Simulation summary

Calculations on ordered CdSe0.25S0.75 in Pm-3m with WC (remark: doubtful: it includes the strain energy of another functional's geometry) yield a mixing enthalpy with respect to Fm-3m CdS and Fm-3m CdSe of 12.52 meV/atom.